Computed values

Q: What does optB88-vdW give for Ga2AlPAs2 in #119 (biaxially strained by +3% in the (001) plane)?
A: The atomic volume is 23.6 Å3/atom.

Task: estimate the DFT-PBEsol result for ordered Sn0.125Ge0.75Si0.125 in #156 (-1.5% axial strain in the [0001] direction).
Answer: strain energy per atom 2.396 meV/atom and stress along the uniaxial loading direction (positive for tension) -2.098 GPa

Q: What does DFT-r2SCAN give for ZrNbNi2 in #6 (-3.6% axial strain in the [010] direction)?
A: The lattice parameter along the a axis is 3.260 Å, the lattice constant b is 3.829 Å, the cell length c is 5.194 Å, the density is 8.133 g/cm3, the average nearest-neighbor distance is 2.533 Å and the shortest Nb nearest-neighbour distance is 2.573 Å.

Task: estimate the DFT-PBE result for ordered Na0.5Li0.5SbF6 in #166 (cell parameters taken from NaLiAs2F12).
Answer: calculated electronic band gap 4.94 eV

Task: estimate the DFT-PBEsol result for MnZrO3 in #148 (-1.6% axial strain in the [1-100] direction).
Answer: magnetization M 0.00 μB per atom

Task: estimate the DFT-PBEsol result for HfSi4C5 in #82.
Answer: density 5.161 g/cm3, average nearest-neighbor distance 1.915 Å, lattice parameter along the a axis 7.067 Å, cell length c 4.521 Å and mean Hf-site bond distance (CN = 4) 2.138 Å

Task: estimate the MACE-MPA-0 (machine-learned potential) result for ordered Mg0.5Zn0.5O in #160 (under biaxial strain of +1.5% in the (0001) plane, other dimensions fixed).
Answer: lowest optical phonon frequency at Γ (imaginary shown as negative) 119.2 1/cm

Q: What does DFT-r2SCAN give for rubidium hydroxide in #63 (biaxially strained by +2% in the (001) plane) (remark: without LO-TO splitting)?
A: The top zone-centre optical mode is 3782 1/cm.

Q: What does SCAN give for Nb2Mo2CN3 in #156?
A: The average DOS within approximately ±0.2 eV of the Fermi level is 0.251 states/eV per atom.

Task: estimate the DFT-PBE result for a 2D slab of hafnium diselenide (cell parameters taken from HfS2).
Answer: electron affinity χ 5.02 eV

Task: estimate the DFT-r2SCAN result for ScCu2GaO4 in #164 (remark: doubtful).
Answer: direction-averaged hole mass mh (harmonic mean) 1.281 m_e

Task: estimate the PBE+D3(BJ) result for WTaS2Te2 in #156.
Answer: atomic volume 21.3 Å3/atom

Q: What does DFT-PBE give for Mg2TiSiO6 in #146 (under an applied pressure of 6 GPa)?
A: The calculated electronic band gap is 3.46 eV.

Task: estimate the PBE+D3(BJ) result for VSnS4 in #156 (biaxially strained by -1% in the (0001) plane).
Answer: atomic volume 19.6 Å3/atom

When unstrained Ag2S (beta) is measured, the density is 7.32 g/cm³ (298 K).
Task: estimate the DFT-PBEsol result for silver(I) sulfide in #63 (biaxially strained by +2.4% in the (100) plane).
Answer: lattice parameter along the a axis 4.572 Å, lattice constant b 7.105 Å, cell length c 7.370 Å, density 6.875 g/cm3, average nearest-neighbor distance 2.412 Å and shortest Ag nearest-neighbour distance 2.383 Å

In the lab, NaSH (R-3m) shows a formation enthalpy of -237.23 kJ/mol (298 K).
Task: estimate the DFT-r2SCAN result for NaSH in Pbcm (remark: doubtful: it includes the strain energy of another functional's geometry).
Answer: formation energy -0.81 eV/atom